Simulation summary

crystal & symmetry & functional & remark & ΔH$_{mix}$ relative to Ag$_5$F$_4$Br (I4/m) and Na$_5$F$_4$Br (I4/m) [meV atom⁻¹] \\
\hline
Na3Ag2F4Br & Cm & optB86b-vdW & doubtful: it includes the strain energy of another functional's geometry & 12.44 \\